Calculated properties

In8I5Cl3, nanosheet by PET-OMat-S (machine-learned potential) (remark: doubtful: the cell and its end members may not have kept one structure) → mixing energy relative to isostructural InI and InCl sheets 19.57 meV atom⁻¹